DFT results

Crystal; Symmetry; Case; Functional; Remark; Ordinary weak-field Hall coefficient at 295 K (negative if electron-like) (field along a) [×10⁻¹⁰ m³/C]; Ordinary weak-field Hall coefficient at 295 K (negative if electron-like) (field along c) [×10⁻¹⁰ m³/C]; Ordinary weak-field Hall coefficient at 295 K (negative if electron-like) (averaged over directions) [×10⁻¹⁰ m³/C]
La2CCl; R-3m, rhombohedral; r2SCAN structure; LAK + Boltzmann transport with a constant relaxation time; "the same calculation in r2SCAN missed its lab check on Hall coefficients for a constant mean free path; so anisotropic that a polycrystal's value can lie far from the mean"; -5.35; -4.30; -5.00